Calculated properties

crystal; symmetry; case; functional; result
BiHf2; I4/mmm; -; r2SCAN+rVV10; mean atomic volume 22.9 Å^3/atom
Zr3PS4; R-3m; (0001) face; DFT (r2SCAN); surface energy per unit area 0.04 J m-2
Rh2Ni7O10; P-1; -; r2SCAN+U; mean atomic volume 9.8 Å^3/atom
W3TaTi22Sc7N33; Cm; (0 0 1) face; DFT (r2SCAN); surface energy per unit area 2.05 J m-2
D022 Pt3Ta; I4/mmm; -; DFT (r2SCAN); enthalpy of formation -0.76 eV/atom
Pt4CsSi4; I4/m; -; DFT (r2SCAN); mean atomic volume 19.2 Å^3/atom
CuPtAs4; P2_1/c; -; DFT (r2SCAN); magnetic moment per atom 0.00 μB per atom
KTh2P3O12; R-3c; -; hybrid DFT (HSE06); calculated Eg 6.73 eV
Ta16PdZn7O48; Cmmm; -; r2SCANh; enthalpy of formation -2.77 eV/atom
LiZn2Ta2F15; R-3c; -; DFT (r2SCAN); "shear modulus 18 GPa; Young's modulus of elasticity 39 GPa"
NiCo2AsTe2; Cmcm; -; DFT (r2SCAN); "mass density 7.31 g/cc; ΔE vs. competing phases 130 meV per atom; E_coh 3.65 eV/atom; N(EF) 0.31 per eV per atom"
ThMgN2; R-3m; -; hybrid DFT (HSE06); "calculated Eg^dir 3.17 eV; calculated SOC-corrected band gap 2.27 eV"
Nb6O; C2/m; (1 1 -1) face; DFT (PBEsol); surface energy per unit area 2.52 J m-2
CuMoSi; P4/nmm; -; DFT (r2SCAN); enthalpy of formation -0.18 eV/atom
LiMgSb; P63mc; -; r2SCAN+rVV10; enthalpy of formation -0.61 eV/atom
Pd3Mn; P6_3/mmc; (10-10) face; DFT (r2SCAN); WF 4.78 eV